Relaxed structures from a DFT study of the reaction O-Al(iBu)2* + H2O → O-Al(iBu)(OH)* + isobutane (co-reactant's ligand exchange; following O-H* + Al(iBu)3 → O-Al(iBu)2* + isobutane; the grafted Al is bonded to one O and one OH of the surface) on α-cristobalite SiO2(101) with 4.9 single silanols per nm²

They can include metastable forms, forms that only their symmetry keeps from distorting, and reference structures, such as a clean host or a free molecule. Many lattices were held, and may come from another functional. Learned potentials proposed many of the starting structures, and made any amorphous part.

A slab (1 Al, 4 C, 25 H, 65 O and 32 Si atoms), relaxed in r2SCAN+rVV10 with the first 40 atoms held:
127
Lattice="12.8567 0 0 -2.0524 12.6918 0 0 0 27.5" pbc="T T F"
H 7.08 2.814 6
H 3.353 5.987 6
H -0.375 9.16 6
H 8.755 12.333 6
H 1.73 0.184 6.474
H 10.859 3.357 6.474
H 7.132 6.53 6.474
H 3.405 9.703 6.474
O 5.86 1.102 7.332
O 2.133 4.275 7.332
O 11.262 7.448 7.332
O 7.535 10.621 7.332
Si 6.589 2.542 7.355
Si 2.862 5.715 7.355
Si -0.866 8.888 7.355
Si 8.264 12.061 7.355
Si 2.254 0.294 7.843
O 9.266 0.518 7.774
Si 11.383 3.467 7.843
O 5.539 3.691 7.774
Si 7.656 6.64 7.843
O 1.812 6.864 7.774
Si 3.929 9.813 7.843
O 10.942 10.037 7.774
O 0 2.816 7.898
O 9.129 5.989 7.898
O 5.402 9.162 7.898
O 1.675 12.335 7.898
Si 5.232 0.017 8.345
O 2.383 1.84 8.29
Si 1.505 3.19 8.345
O 11.512 5.013 8.29
Si 10.634 6.363 8.345
O 7.785 8.186 8.29
Si 6.907 9.536 8.345
O 4.058 11.358 8.29
O 7.806 2.577 8.414
O 4.078 5.75 8.414
O 0.351 8.923 8.414
O 9.48 12.096 8.414
Si 9.106 1.718 8.857
O 10.407 2.675 8.868
Si 5.378 4.894 8.856
O 6.681 5.85 8.865
Si 1.651 8.063 8.85
O 2.953 9.021 8.865
Si 10.781 11.237 8.854
O -0.776 12.196 8.865
O 5.228 0.687 9.813
O 1.513 3.828 9.826
O 10.645 7.003 9.827
O 6.938 10.193 9.817
O 1.467 7.452 10.333
O 10.591 10.647 10.346
O 8.923 1.139 10.362
O 5.193 4.344 10.365
Si 4.514 0.466 11.243
O 5.458 8.523 11.2
Si 6.253 9.932 11.244
O 1.667 11.752 11.199
O 0.022 2.21 11.266
Si 0.834 3.615 11.271
O 9.184 5.355 11.26
Si 9.969 6.774 11.269
O 3.548 1.699 11.608
O -0.168 4.846 11.585
O 8.951 7.988 11.593
O 5.217 11.134 11.571
Si 9.385 1.358 11.903
Si 5.644 4.565 11.907
Si 1.924 7.731 11.862
Si 11.067 10.878 11.881
O 2.054 9.309 12.138
O 10.849 0.763 12.199
O 7.113 3.953 12.175
O 3.394 7.127 12.16
O -0.326 10.267 12.151
O -1.684 12.452 12.215
O 5.714 0.465 12.347
O 9.467 2.922 12.277
O 5.772 6.134 12.286
Si 12.41 1.139 12.399
O 1.981 3.643 12.407
Si 8.663 4.317 12.4
O 11.123 6.808 12.403
Si 4.94 7.512 12.368
O 7.394 9.97 12.388
Si 1.226 10.686 12.361
Si -0.394 5.962 12.74
Si 8.728 9.114 12.74
Si 4.972 12.296 12.655
O 8.313 0.547 12.836
Si 3.311 2.795 12.794
O 0.865 6.975 12.826
O 9.994 10.111 12.828
O 4.583 3.801 12.851
O 5.192 8.271 13.799
O 1.59 11.317 13.77
O -0.172 1.775 13.87
O 8.915 4.988 13.865
H 6.094 8.19 14.148
O 4.544 11.492 14.079
H 0.75 1.744 14.175
O 2.968 2.112 14.208
H 9.83 4.957 14.181
O -0.73 5.248 14.167
O 8.359 8.404 14.161
H 4.925 10.601 14.182
H -0.256 4.439 14.389
H 8.792 7.57 14.373
H 3.632 1.533 14.679
H 2.569 8.597 14.738
Al 2.784 11.551 14.996
O 4.716 0.541 15.424
H 0.411 9.66 15.42
H 0.368 7.904 15.639
C 2.362 8.756 15.807
C 0.847 8.827 15.98
H 5.144 0.923 16.191
H 2.448 6.62 16.223
C 3.037 10.072 16.252
H 4.001 7.453 16.388
H 4.116 9.89 16.388
C 2.924 7.549 16.553
H 0.595 8.965 17.038
H 2.676 10.325 17.261
H 2.754 7.653 17.63

A slab (1 Al, 4 C, 25 H, 65 O and 32 Si atoms), relaxed in r2SCAN+rVV10 with the first 40 atoms held:
127
Lattice="12.8567 0 0 -2.0524 12.6918 0 0 0 27.5" pbc="T T F"
H 7.08 2.814 6
H 3.353 5.987 6
H -0.375 9.16 6
H 8.755 12.333 6
H 1.73 0.184 6.474
H 10.859 3.357 6.474
H 7.132 6.53 6.474
H 3.405 9.703 6.474
O 5.86 1.102 7.332
O 2.133 4.275 7.332
O 11.262 7.448 7.332
O 7.535 10.621 7.332
Si 6.589 2.542 7.355
Si 2.862 5.715 7.355
Si -0.866 8.888 7.355
Si 8.264 12.061 7.355
Si 2.254 0.295 7.843
O 9.267 0.518 7.773
Si 11.383 3.467 7.843
O 5.539 3.691 7.773
Si 7.656 6.64 7.843
O 1.812 6.864 7.773
Si 3.929 9.813 7.843
O 10.941 10.037 7.773
O 0 2.816 7.898
O 9.129 5.989 7.898
O 5.402 9.162 7.898
O 1.675 12.335 7.898
Si 5.232 0.017 8.345
O 2.383 1.84 8.29
Si 1.505 3.19 8.345
O 11.512 5.013 8.29
Si 10.634 6.363 8.345
O 7.785 8.186 8.29
Si 6.907 9.536 8.345
O 4.058 11.358 8.29
O 7.806 2.577 8.414
O 4.078 5.75 8.414
O 0.351 8.923 8.414
O 9.481 12.096 8.414
Si 5.379 4.892 8.849
Si 1.65 8.065 8.849
Si 9.109 1.722 8.85
O 10.41 2.679 8.863
O 6.679 5.851 8.866
O 2.953 9.02 8.869
Si 10.775 11.238 8.851
O -0.772 12.187 8.868
O 5.253 0.615 9.847
O 1.542 3.834 9.822
O 10.688 7.02 9.815
O 6.89 10.173 9.832
O 5.195 4.299 10.341
O 1.453 7.462 10.338
O 10.522 10.67 10.341
O 8.944 1.157 10.351
O 0.16 2.112 11.236
O 9.211 5.347 11.182
Si 10.005 6.756 11.245
Si 4.627 0.399 11.32
Si 0.89 3.557 11.266
O 5.447 8.56 11.312
Si 6.258 9.968 11.303
O 1.755 11.693 11.348
O 3.621 1.63 11.632
O -0.163 4.734 11.607
O 8.981 7.954 11.579
O 5.277 11.185 11.689
Si 9.443 1.394 11.875
Si 5.7 4.527 11.862
Si 1.929 7.654 11.871
Si 11.054 10.827 11.861
O -0.334 10.174 11.97
O 10.908 0.762 12.116
O 7.171 3.915 12.104
O 3.405 7.044 12.114
O 9.587 2.966 12.234
O 5.82 6.102 12.2
Si 8.714 4.317 12.336
O 2.031 9.213 12.274
O -1.65 12.38 12.288
Si 12.461 1.09 12.376
O 2.054 3.616 12.389
O 11.158 6.746 12.382
Si 4.944 7.445 12.37
O 7.455 9.948 12.389
Si 1.174 10.592 12.382
O 5.778 0.426 12.451
Si -0.389 5.867 12.744
Si 8.752 9.058 12.743
O 8.38 0.673 12.835
Si 3.384 2.772 12.754
O 4.654 3.772 12.839
O 0.891 6.857 12.83
O 10.037 10.037 12.844
Si 5.093 12.321 12.85
O -0.165 1.791 13.833
O 8.921 5.042 13.787
O 5.107 8.01 13.897
O 1.27 11.106 13.903
O 8.404 8.296 14.143
H 0.736 1.733 14.183
O 3.032 2.102 14.199
H 9.817 4.984 14.151
O -0.735 5.149 14.166
H 8.654 7.364 14.201
H 6.013 8.176 14.2
H -0.414 4.246 14.287
O 5.037 11.742 14.338
H 3.62 1.407 14.51
H -0.544 8.837 14.469
H 4.436 11.017 14.628
H 3.935 9.048 14.829
H -1.065 11.306 15.089
O 3.446 9.782 15.234
H 10.841 8.291 15.253
Al 1.805 10.208 15.268
C -0.965 8.531 15.439
H -0.457 7.615 15.756
H 10.276 10.732 15.791
C -1.524 10.918 16.006
C -0.823 9.645 16.471
C 0.658 9.895 16.803
H -1.466 11.701 16.768
H 1.081 9.022 17.32
H -1.324 9.309 17.39
H 0.754 10.724 17.519
